1. PtAl5 [P-3m1]: MS0 volume per atom 15.8 Å3/atom
2. hafnium titanium oxide HfTi3O8 [R-3m, rhombohedral]: r²SCAN volume per atom 9.6 Å3/atom